DFT results

Task: estimate the r2SCAN+rVV10 result for orthorhombic AlCl2F [Immm].
Answer: effective hole mass parallel to b 0.85 mₑ, effective hole mass parallel to a 3.7 mₑ and c-axis hole mass m_h,c 11 mₑ

Task: estimate the r2SCAN+rVV10 result for LiTlPb2Br6 [R3].
Answer: hole effective mass m_h* in the (001) plane 0.80 mₑ and c-axis hole mass m_h,c 2.2 mₑ

Q: What does r2SCAN+rVV10 give for monoclinic C10H8O6Pb [C2/c]?
A: The hole effective mass at 7° from [101] is 4.6 mₑ, the hole effective mass at 6° from [10−1] is 7.4 mₑ and the effective hole mass parallel to b is 30 mₑ.

Q: What does r2SCAN+rVV10 give for Na2NpSbTe4 [P2/m]?
A: The effective mass of holes in the [101] direction is 0.65 mₑ and the effective hole mass parallel to b is 2.4 mₑ.

Q: What does r2SCAN+U give for orthorhombic SrMnF4 [Cmc2_1]?
A: The effective hole mass parallel to a is 6.2 mₑ.

Task: estimate the r2SCAN+rVV10 result for Ba3TbInS6 [R-3c].
Answer: hole effective mass m_h* in the (001) plane 1.8 mₑ and c-axis hole mass m_h,c 1.8 mₑ

Q: What does r2SCAN+rVV10 give for monoclinic C6H18F4O2P2Si [P2_1/c]?
A: The hole effective mass at 28° from the normal to the bc plane is 17 mₑ and the effective hole mass parallel to b is 30 mₑ.

Task: estimate the r2SCAN+rVV10 result for triclinic C22H30NiS4 [P-1].
Answer: effective hole mass parallel to b 2.6 mₑ